Calculated properties

Cs2Pt3S2Se2 (Fmm2), under uniaxial strain of +1.5% in the [100] direction
functional: SevenNet-l3i5 (machine-learned potential)
mean atomic volume: 30.2 Å³/atom

Ge4SSe3 (Pm), under uniaxial strain of +1% in the [010] direction
functional: rev-vdW-DF2
mean atomic volume: 23.0 Å³/atom